t-phase HfO₂ (space group P42/nmc) with 6.25 cation% Sn, zero pressure, one Hf₃₀Sn₂O₆₄ SQS | HSE06 (remark: not checked against measurements; the tetragonal cell is distorted, and is tetragonal only on average) | shortest edge of the pseudocubic cell: 5.072 Å | middle edge of the pseudocubic cell: 5.085 Å | longest edge of the pseudocubic cell: 5.221 Å